Calculated properties

PET-OMat-S (machine-learned potential) run on In1 Mg1 Sc2 (P4/mmm) finished: modulus of rigidity (Hill average) = 34.51 GPa, Hill-averaged Young's modulus = 86.58 GPa, elastic constant C11 = 102.6 GPa, elastic constant C12 = 18.11 GPa, elastic constant C13 = 53.01 GPa, elastic constant C33 = 76.84 GPa
PET-OMAD-S (machine-learned potential) run on Al2 As7 Ga2 In3 (I-4m2) finished: modulus of rigidity (Hill average) = 29.74 GPa, Hill-averaged Young's modulus = 76.47 GPa, elastic constant C11 = 107.0 GPa, elastic constant C12 = 25.55 GPa, elastic constant C13 = 46.21 GPa, elastic constant C33 = 85.57 GPa